compound	system	theory	remark	result
clean InP(001)-(2×4) mixed-dimer reconstruction	reaction As(CH3)3(g) → As(CH3)2* + CH3* (dissociative adsorption; As(CH3)2 goes to the P atom and CH3 to the In atom) at the two atoms of one dimer (bare In and bare P), 2.77 nm² cell	transition-state theory on r2SCAN+rVV10	this method missed its lab check on barriers	base-10 logarithm of the forward reaction rate (s⁻¹ per vacant site) for the gaseous reactant at 1 Torr and 400 °C -6.0; base-10 logarithm of the forward reaction rate (s⁻¹ per vacant site) for the gaseous reactant at 1 Torr and 550 °C -4.5; base-10 logarithm of the forward reaction rate (s⁻¹ per vacant site) for the gaseous reactant at 1 Torr and 700 °C -3.4; log10 of the first-order rate constant in s⁻¹ for barrier crossing from the adsorbed state at 400 °C -1.3; log10 of the first-order rate constant in s⁻¹ for barrier crossing from the adsorbed state at 550 °C 1.3; log10 of the first-order rate constant in s⁻¹ for barrier crossing from the adsorbed state at 700 °C 3.1
low-quartz SiO$_{2}$ (0001) surface covered with geminal silanols at 9.7 OH groups per nm²	etch step (*O)SiF3 + SF4(g) → *OSF3 + SiF4(g) (SF4 breaking the last Si-O back bond; once the site has reacted with 1 HF), 1.44 nm² cell	transition-state theory on r2SCAN+rVV10	this method missed its lab check on barriers; the saddle may be that of another motion	base-10 logarithm of the reaction rate in s⁻¹ per unoccupied site, starting from the gaseous reactant at 1 Torr and 25 °C -19.3; base-10 logarithm of the reaction rate in s⁻¹ per unoccupied site, starting from the gaseous reactant at 1 Torr and 250 °C -10.8; base-10 logarithm of the reaction rate in s⁻¹ per unoccupied site, starting from the gaseous reactant at 1 Torr and 600 °C -6.0; log₁₀ k (s⁻¹) for the step from an intermediate at 25 °C -12.4; log₁₀ k (s⁻¹) for the step from an intermediate at 250 °C -1.3; log₁₀ k (s⁻¹) for the step from an intermediate at 600 °C 4.6
H/Si(110) at a coverage of one H on every top-layer Si atom	etch step (*Si)(*SiH)2Si(NH2) + HF(g) → (*Si)(*SiH)SiF(NH2) + *SiH2 (HF breaking the Si-Si chain bond), 1.25 nm² cell	transition-state theory on rev-vdW-DF2//r2SCAN+rVV10	r2SCAN+rVV10 missed its lab check on barriers	base-10 logarithm of the reaction rate in s⁻¹ per unoccupied site, starting from the gaseous reactant at 1 Torr and 25 °C -20.3; base-10 logarithm of the reaction rate in s⁻¹ per unoccupied site, starting from the gaseous reactant at 1 Torr and 250 °C -10.6; base-10 logarithm of the reaction rate in s⁻¹ per unoccupied site, starting from the gaseous reactant at 1 Torr and 600 °C -5.3; base-10 logarithm of the first-order rate constant in s⁻¹ for reaction of the adsorbed reactant at 25 °C -18.1; base-10 logarithm of the first-order rate constant in s⁻¹ for reaction of the adsorbed reactant at 250 °C -5.1; base-10 logarithm of the first-order rate constant in s⁻¹ for reaction of the adsorbed reactant at 600 °C 1.9
clean InN(11$\bar{2}$0) surface	reaction N2H4(g) → NH2* + NH2* (dissociative adsorption; NH2 goes to the N atom and NH2 to the In atom) at two bonded surface atoms (bare In and bare N), 1.40 nm² cell	transition-state theory on HSE06-D3(BJ)//r2SCAN+rVV10	r2SCAN+rVV10 missed its lab check on barriers; a higher saddle may lie on the way	log₁₀ of the rate of crossing the barrier from the gas, per free site, in s⁻¹, at p = 1 Torr and T = 550 °C -9.0; log₁₀ of the rate of crossing the barrier from the gas, per free site, in s⁻¹, at p = 1 Torr and T = 700 °C -7.3; log₁₀ of the first-order rate constant for reaction from the adsorbed state, in s⁻¹, at 400 °C -13.8; log₁₀ of the first-order rate constant for reaction from the adsorbed state, in s⁻¹, at 550 °C -8.6; log₁₀ of the first-order rate constant for reaction from the adsorbed state, in s⁻¹, at 700 °C -5.1
uncovered In$_{0.5}$Ga$_{0.5}$As (110) crystal face	etch step *AsH + HCl(g) → Cl (on 1 In) + *AsH-H (HCl splitting its H-Cl bond; once the site has reacted with 1 HCl), 1.46 nm² cell	transition-state theory on r2SCAN+rVV10	not checked against measurements; a barrierless path may exist; the alloy is an ordered stand-in	base-10 logarithm of the reaction rate in s⁻¹ per unoccupied site, starting from the gaseous reactant at 1 Torr and 250 °C 2.3; base-10 logarithm of the reaction rate in s⁻¹ per unoccupied site, starting from the gaseous reactant at 1 Torr and 600 °C 2.6; base-10 logarithm of the first-order rate constant in s⁻¹ for reaction of the adsorbed reactant at 25 °C -1.2; base-10 logarithm of the first-order rate constant in s⁻¹ for reaction of the adsorbed reactant at 250 °C 5.0; base-10 logarithm of the first-order rate constant in s⁻¹ for reaction of the adsorbed reactant at 600 °C 8.3
chlorinated α-Al$_{2}$O$_{3}$(0001) surface with 5.1 terminal Cl/nm² and 5.1 bridging OH/nm²	etch step *AlCl + HF(g) → *AlCl-F + H (on 1 O) (HF splitting its H-F bond), 1.37 nm² cell	transition-state theory on HSE06-D3(BJ)//r2SCAN+rVV10	not checked against measurements; the saddle may be that of another motion	base-10 logarithm of the reaction rate in s⁻¹ per unoccupied site, starting from the gaseous reactant at 1 Torr and 25 °C 3.3; base-10 logarithm of the reaction rate in s⁻¹ per unoccupied site, starting from the gaseous reactant at 1 Torr and 250 °C 2.8; base-10 logarithm of the reaction rate in s⁻¹ per unoccupied site, starting from the gaseous reactant at 1 Torr and 600 °C 2.7; base-10 logarithm of the first-order rate constant in s⁻¹ for reaction of the adsorbed reactant at 25 °C 6.9; base-10 logarithm of the first-order rate constant in s⁻¹ for reaction of the adsorbed reactant at 250 °C 9.3; base-10 logarithm of the first-order rate constant in s⁻¹ for reaction of the adsorbed reactant at 600 °C 10.5
amorphous HfO$_{2}$ with 6.7×10¹⁴ F atoms/cm²	ligand transfer F* + B(CH3)3 → CH3* + BF(CH3)2, which hands CH3 to a top Hf atom (originally bonded to 5 F and 1 O), 1.19 nm² cell	transition-state theory on ωB97M-V//r2SCAN+rVV10	r2SCAN+rVV10 missed its lab check on barriers; a lower path may exist; one patch of a glass that a learned potential made; the products lie above the transition state; the surface is metastable, as it has a lower form	log10 of the rate per vacant site in s⁻¹ for barrier crossing from the gas phase, 1 Torr and 150 °C -4.5; log10 of the rate per vacant site in s⁻¹ for barrier crossing from the gas phase, 1 Torr and 250 °C -3.7; log10 of the rate per vacant site in s⁻¹ for barrier crossing from the gas phase, 1 Torr and 350 °C -3.1; log10 of the first-order rate constant in s⁻¹ for reaction of the adsorbed reactant at 150 °C 1.9; log10 of the first-order rate constant in s⁻¹ for reaction of the adsorbed reactant at 250 °C 4.0; log10 of the first-order rate constant in s⁻¹ for reaction of the adsorbed reactant at 350 °C 5.5
uncovered GaAs (110) crystal face	etch step *AsH + HF(g) → F (on 1 Ga) + *AsH-H (HF splitting its H-F bond; once the site has reacted with 1 HF), 1.35 nm² cell	transition-state theory on HSE06-D3(BJ)//r2SCAN+rVV10	not checked against measurements	base-10 logarithm of the reaction rate in s⁻¹ per unoccupied site, starting from the gaseous reactant at 1 Torr and 250 °C -1.4; base-10 logarithm of the reaction rate in s⁻¹ per unoccupied site, starting from the gaseous reactant at 1 Torr and 600 °C 0.4; base-10 logarithm of the first-order rate constant in s⁻¹ for reaction of the adsorbed reactant at 25 °C -8.7; base-10 logarithm of the first-order rate constant in s⁻¹ for reaction of the adsorbed reactant at 250 °C 0.8; base-10 logarithm of the first-order rate constant in s⁻¹ for reaction of the adsorbed reactant at 600 °C 5.9
4H-SiC(0001), with one H on each top Si atom	reaction Si-H* + AlMe3 → Si-AlMe2* + CH4 (ligand exchange on a hydrogen-ended surface), 0.98 nm² cell	transition-state theory on rev-vdW-DF2//r2SCAN+rVV10	not checked against measurements; on the hexagonally stacked one of this polytype's two terraces	base-10 logarithm of the forward reaction rate (s⁻¹ per vacant site) for the gaseous reactant at 1 Torr and 100 °C -16.4; base-10 logarithm of the forward reaction rate (s⁻¹ per vacant site) for the gaseous reactant at 1 Torr and 200 °C -13.0; base-10 logarithm of the forward reaction rate (s⁻¹ per vacant site) for the gaseous reactant at 1 Torr and 300 °C -10.8; base-10 logarithm of the forward reaction rate (s⁻¹ per vacant site) for the gaseous reactant at 1 Torr and 400 °C -9.2; log10 of the first-order rate constant in s⁻¹ for barrier crossing from the adsorbed state at 100 °C -8.7; log10 of the first-order rate constant in s⁻¹ for barrier crossing from the adsorbed state at 200 °C -4.4
clean GaAs(110)	reaction PH3(g) → PH2* + H* (dissociative adsorption; PH2 goes to the Ga atom and H to the Sb atom) at two bonded surface atoms (bare Ga and bare Sb), 1.35 nm² cell	transition-state theory on r2SCAN+rVV10	this method missed its lab check on barriers	log₁₀ of the rate of crossing the barrier from the gas, per free site, in s⁻¹, at p = 1 Torr and T = 400 °C -2.2; log₁₀ of the rate of crossing the barrier from the gas, per free site, in s⁻¹, at p = 1 Torr and T = 550 °C -1.2; log₁₀ of the rate of crossing the barrier from the gas, per free site, in s⁻¹, at p = 1 Torr and T = 700 °C -0.5; log₁₀ of the first-order rate constant for reaction from the adsorbed state, in s⁻¹, at 400 °C 2.4; log₁₀ of the first-order rate constant for reaction from the adsorbed state, in s⁻¹, at 550 °C 4.3; log₁₀ of the first-order rate constant for reaction from the adsorbed state, in s⁻¹, at 700 °C 5.6
bare Al(111) facet	reaction SiHMe3 → SiMe3* + H* (dissociative adsorption), 1.10 nm² cell	transition-state theory on r2SCAN+rVV10	this method missed its lab check on barriers	log₁₀ of the rate of crossing the barrier from the gas, per free site, in s⁻¹, at p = 1 Torr and T = 100 °C -3.6; log₁₀ of the rate of crossing the barrier from the gas, per free site, in s⁻¹, at p = 1 Torr and T = 200 °C -2.6; log₁₀ of the rate of crossing the barrier from the gas, per free site, in s⁻¹, at p = 1 Torr and T = 300 °C -1.8; log₁₀ of the rate of crossing the barrier from the gas, per free site, in s⁻¹, at p = 1 Torr and T = 400 °C -1.3; log₁₀ of the first-order rate constant for reaction from the adsorbed state, in s⁻¹, at 100 °C 2.7; log₁₀ of the first-order rate constant for reaction from the adsorbed state, in s⁻¹, at 200 °C 4.7
otherwise clean GaN(10$\bar{1}$0) surface with a lone In atom in the nearest same-kind top site that isn't bonded to the site	reaction NH3(g) + CH3* → NH2* + CH4(g) (exchange with a surface group; the molecule's H atom bonds to the surface group's C atom, and the rest of the molecule stays on the surface) at a surface Ga atom, a neighbouring N bears H, 1.32 nm² cell	transition-state theory on HSE06-D3(BJ)//r2SCAN+rVV10	not checked against measurements; a higher saddle may lie on the way; the barrier may be largely the molecule's release from another site; the saddle may be that of another motion	log₁₀ of the rate of crossing the barrier from the gas, per free site, in s⁻¹, at p = 1 Torr and T = 700 °C 3.1; log₁₀ of the rate of crossing the barrier from the gas, per free site, in s⁻¹, at p = 1 Torr and T = 900 °C 3.2; log₁₀ of the rate of crossing the barrier from the gas, per free site, in s⁻¹, at p = 1 Torr and T = 1100 °C 3.3; log₁₀ of the first-order rate constant for reaction from the adsorbed state, in s⁻¹, at 700 °C 6.6; log₁₀ of the first-order rate constant for reaction from the adsorbed state, in s⁻¹, at 900 °C 8.0; log₁₀ of the first-order rate constant for reaction from the adsorbed state, in s⁻¹, at 1100 °C 8.9